DFT results

At the r2SCAN level, Li₃PO₄ (lithium phosphate) (I4̄2m) shows an a of 4.321 Å, a c of 8.192 Å, a theoretical density of 2.515 g/cm³ and a mean nearest-neighbour distance of 1.700 Å. Experimentally, Li3PO4 (lithiophosphate, Pmn21) has a density of 2.478 g/cm³.
According to r2SCAN, Hf4BN3 (Pm-3m) has an a of 4.580 Å, a theoretical density of 13.25 g/cm³ and a mean nearest-neighbour distance of 2.290 Å.